First-principles data

[HSE06 (partly with r2SCAN force constants) + T-matrix and Boltzmann transport] 3C-SiC (space group F-43m), Ag(C) center, +3 charge state, excluding phonon scattering by free carriers (remark: the same calculation in r2SCAN missed its lab check on dopants that give free carriers; the defect's scattering is probably a little low; from a small supercell, whose images affect the defect strongly): kL (300 K, defect conc. 1e17 cm⁻³) = 522 W/mK, lattice thermal conductivity at 300 K for a defect concentration of 1 × 10¹⁸ cm⁻³ = 489 W/mK, κL at 300 K with 1 × 10¹⁹ defects/cm³ = 391 W/mK, lattice thermal conductivity at 300 K for a defect concentration of 1 × 10²⁰ cm⁻³ = 173 W/mK
[PBEsol (partly with r2SCAN force constants) + T-matrix and Boltzmann transport] wurtzite AlN (space group P63mc), Hf(Al) center, q = +1, defect density 1×10²⁰ cm⁻³, without phonon-carrier scattering, orientational average (remark: the same calculation in r2SCAN missed its lab check on dopants that give free carriers): lattice thermal conductivity at 300 K with defect scattering from the mass difference only = 113 W/mK
[PBEsol (partly with r2SCAN force constants) + T-matrix and Boltzmann transport] cubic diamond (C), Nb(C) center, charge state +1, off-center Nb, free-carrier scattering neglected, defect concentration 1×10²⁰ cm⁻³ (remark: the same calculation in r2SCAN missed its lab check on dopants that give free carriers; from a small supercell, whose images affect the defect strongly): lattice thermal conductivity at 300 K with defect scattering from the mass difference only = 561 W/mK, lattice thermal conductivity κL at 300 K including only the force-constant perturbation of the defect = 757 W/mK
[PBEsol (partly with r2SCAN force constants) + T-matrix and Boltzmann transport] zincblende GaAs, Sb(Ga) center, q = +1, 1 unpaired spin, without phonon-carrier scattering (remark: the same calculation in r2SCAN missed its lab check on dopants that give free carriers; the defect's scattering is probably a little low; leaves out scattering by the defect's spin or reorientation; from a small supercell, whose images affect the defect strongly): kL (300 K, defect conc. 1e17 cm⁻³) = 35.8 W/mK, lattice thermal conductivity at 300 K for a defect concentration of 1 × 10¹⁸ cm⁻³ = 34.9 W/mK, κL at 300 K with 1 × 10¹⁹ defects/cm³ = 29.7 W/mK, lattice thermal conductivity at 300 K for a defect concentration of 1 × 10²⁰ cm⁻³ = 18.6 W/mK, lattice thermal conductivity (LTC) with 1 × 10^21 defects/cm^3 at T = 300 K = 7.79 W/mK
[PBEsol (partly with r2SCAN force constants) + T-matrix and Boltzmann transport] ZnInGaO4 (space group R3m), Ti on Zn's site, ordered model, charge +2, no free-carrier scattering, averaged over directions (remark: the same calculation in r2SCAN missed its lab check on dopants that give free carriers; the defect's scattering is probably a little low; the real, disordered material conducts heat much less well): kL (300 K, defect conc. 1e17 cm⁻³) = 23.2 W/mK, lattice thermal conductivity at 300 K for a defect concentration of 1 × 10¹⁸ cm⁻³ = 23.2 W/mK, κL at 300 K with 1 × 10¹⁹ defects/cm³ = 22.8 W/mK, lattice thermal conductivity at 300 K for a defect concentration of 1 × 10²⁰ cm⁻³ = 20.3 W/mK, lattice thermal conductivity (LTC) with 1 × 10^21 defects/cm^3 at T = 300 K = 13.2 W/mK
[PBEsol (partly with r2SCAN force constants) + T-matrix and Boltzmann transport] zincblende AlP (space group F-43m), F(P) center, charge state +2, off-center F, free-carrier scattering neglected, defect concentration 1×10²⁰ cm⁻³ (remark: the same calculation in r2SCAN missed its lab check on dopants that give free carriers): lattice thermal conductivity at 300 K with defect scattering from the mass difference only = 78.4 W/mK
[r2SCAN + T-matrix and Boltzmann transport] α-Al2O3 (space group R-3c), Ir on Al's site, neutral, 1e20 defects/cm³, averaged over directions (remark: this method missed its lab check): lattice thermal conductivity at 300 K with defect scattering from the mass difference only = 27.7 W/mK, lattice thermal conductivity κL at 300 K including only the force-constant perturbation of the defect = 35.7 W/mK
[PBEsol (partly with r2SCAN force constants) + T-matrix and Boltzmann transport] wurtzite InN (space group P63mc), Sb on In's site, charge +2, no free-carrier scattering, 1e20 defects/cm³, averaged over directions (remark: the same calculation in r2SCAN missed its lab check on dopants that give free carriers; the defect's scattering is probably a little low; the host's gap nearly or wholly closes in this functional): lattice thermal conductivity κL at 300 K including only the force-constant perturbation of the defect = 75.6 W/mK